[transition-state theory on rev-vdW-DF2//r²SCAN+rVV10] NH2/OH/NH-terminated amorphous Si2N2O (1.7, 3.4 and 3.4 groups/nm², respectively), reaction Mo(PhEt)2 → Mo(PhEt)* + PhEt (Mo(PhEt)2 = bis(ethylbenzene)molybdenum), 1.18 nm² periodic slab, gas held at 10 Pa (remark: this method missed its lab check on sticking probabilities; a lower path may exist; a spin crossing wasn't calculated; a structure isn't fully relaxed; crowded by its periodic images; its edge-sharing tetrahedra may be unusually reactive; its electronic state is in doubt; one patch of a glass that a learned potential made; the adsorbed product is no minimum; the products lie above the transition state; the saddle may be that of another motion; the slab has a lower form; with estimated vibrations): log10 of net reaction events per site per second at 150 °C, disregarding competing reactions = -28.0, log10 of net reaction events per site per second at 250 °C, disregarding competing reactions = -23.0, log10 of net reaction events per site per second at 350 °C, disregarding competing reactions = -19.7, log10 of net reaction events per site per second at 450 °C, disregarding competing reactions = -17.2
[ωB97M-V//r²SCAN+rVV10] amorphous HfO2 with 6.7 OH per nm², reaction [C2H5S2]* + HfCl4 → Cl* + [C2H5S2]HfCl3 at a full inhibitor layer of 1,2-ethanedithiol (bound by ethanedithiol + OH* → C2H5S2* + H2O; 3.3 per nm²), 1.19 nm² cell (remark: not checked against measurements; an unconfirmed saddle; one patch of a glass that a learned potential made): ΔE‡ relative to the separated reactants = -0.79 eV, Ea from the adsorbed state = 0.47 eV
[transition-state theory on rev-vdW-DF2//r²SCAN+rVV10] unpassivated a-Al2O3 slab without adsorbates, tricarbonyl(2,3-dimethylbutadiene)ruthenium adsorbed, 1.11 nm² periodic slab, gas held at 10 Pa (remark: this method missed its lab check on desorption; one patch of a glass that a learned potential made): log10 of the fractional coverage of physisorbed or chemisorbed intact molecules in equilibrium with the gas at 250 °C, not counting reactions = -6.1
[rev-vdW-DF2//r²SCAN+rVV10] clean Cu(111) surface, bis(cyclopentadienyl)dimethylhafnium adsorbed on a full inhibitor layer of aniline (bound by aniline → C6H6N* + ½ H2; 5.4 per nm²), supercell area of 1.48 nm² (remark: not checked against measurements): molecular adsorption energy (negative if bound) = -0.45 eV
[transition-state theory on r²SCAN+rVV10] bare Ru(0001), reaction [C4H10O3Si]* + Ru(tmm)(CO)3 → [C4H10O3Si]Ru(tmm)(CO)2* + CO (Ru(tmm)(CO)3 = tricarbonyl(trimethylenemethane)ruthenium) at a full inhibitor layer of butyltrihydroxysilane (bound by Si(nBu)(OH)3 → SiC4H11O3* + ½ H2; 5.1 per nm²), less one molecule per cell,, 1.57 nm² cell, gas at 10 Pa (remark: not checked against measurements; the reference layer relaxed to a lower form; with estimated vibrations): log10 of net reaction events per site per second at 150 °C, disregarding competing reactions = -19.2, log10 of net reaction events per site per second at 250 °C, disregarding competing reactions = -15.7, log10 of net reaction events per site per second at 350 °C, disregarding competing reactions = -13.4
[r²SCAN+rVV10] clean TiN(100), inhibitor layer of octylphosphonic acid (bound by OctPO3H2 → PC8H18O3* + ½ H2), supercell area of 1.78 nm² (remark: this method missed its lab check on layers' densities and losses; its electronic state is in doubt): ΔE_rxn per added molecule, 0 → 0.6 nm⁻² = -3.73 eV
[transition-state theory on r²SCAN+rVV10] clean W(110) surface, reaction [C4H9S]* + SiH2(NEt2)2 → NEt2* + [C4H9S]SiH2(NEt2) (SiH2(NEt2)2 = bis(diethylamino)silane) at a full inhibitor layer of butanethiol (bound by BuSH → C4H9S* + ½ H2; 6.1 per nm²), less one molecule per cell,, 1.48 nm² periodic slab, gas held at 10 Pa (remark: not checked against measurements; from a constrained structure, not a true saddle; the final products' energy is unknown; the reference layer relaxed to a lower form; with estimated vibrations): log10 of net reaction events per site per second at 150 °C, disregarding competing reactions = -49.1, log10 of net reaction events per site per second at 250 °C, disregarding competing reactions = -40.4, log10 of net reaction events per site per second at 350 °C, disregarding competing reactions = -34.4
[r²SCAN+rVV10] amorphous MoO3 with 4.1 OH per nm² (a model of molybdenum's native oxide), carrying the product of Mo(cht)(CO)3 → Mo(cht)(CO)2* + CO, H2 adsorbed, supercell area of 1.46 nm² (remark: not checked against measurements; one patch of a glass that a learned potential made; the precursor's own reaction is doubtful; the reference surface relaxed to a lower form): molecular adsorption energy (negative if bound) = -0.30 eV
[r²SCAN+rVV10] a-SiO2 with 4.1 F/nm², reaction F* + Hf(MeCp)2Me(OMe) → Me* + Hf(MeCp)2F(OMe) (Hf(MeCp)2Me(OMe) = methoxo(methyl)bis(methylcyclopentadienyl)hafnium), supercell area of 1.45 nm² (remark: this method missed its lab check on barriers; a lower path may exist; one patch of a glass that a learned potential made; the adsorbed molecule has a nearly broken bond; the slab has a lower form): Ea from the adsorbed state = 1.25 eV
[transition-state theory on r²SCAN+rVV10] clean Mo(110) surface, reaction CH3O3S* → CH3O2S* + O* at a full inhibitor layer of methanesulfonic acid (bound by MeSO3H → CH3SO3* + ½ H2; 5.9 per nm²), supercell area of 1.54 nm² (remark: this method missed its lab check on layers' densities and losses; faster ways of decomposing weren't searched; the product can fall back, so it assumes a further step that takes 1 s; the products may lie far above their lowest places; with estimated vibrations): log10 of net reaction events per site per second at 150 °C, disregarding competing reactions = -5.5, log10 of net reaction events per site per second at 250 °C, disregarding competing reactions = -4.4, log10 of net reaction events per site per second at 350 °C, disregarding competing reactions = -3.7, log10 of net reaction events per site per second at 450 °C, disregarding competing reactions = -3.2
[optB88-vdW//r²SCAN+rVV10] bare NiSi(010) slab cut from the Pnma cell with b as its shortest edge, reaction MoCl5 → MoCl4* + Cl* at a full inhibitor layer of butanethiol (bound by BuSH → C4H9S* + H*; 4.4 per nm²), supercell area of 1.13 nm² (remark: not checked against measurements; the adsorbed precursor is ionized, so this holds only at about one per cell; the slab has a lower form): Ea from the adsorbed state = 1.67 eV
[transition-state theory on r²SCAN+rVV10] hydroxylated w-ZnO(0001) with 5.6 bridging OH nm⁻², HfCl4 adsorbed on a full inhibitor layer of (dimethylamino)trimethylsilane (bound by SiMe3(NMe2) + H* → SiC3H9* + C2H7N; 2.8 per nm²), 1.44 nm² periodic slab, gas held at 10 Pa (remark: not checked against measurements; it binds more strongly between the inhibitors; rates may be too high at low temperature; the polar slab has an unscreened field; with estimated vibrations): log10 of the fractional coverage of physisorbed or chemisorbed intact molecules in equilibrium with the gas at 250 °C, not counting reactions = -10.3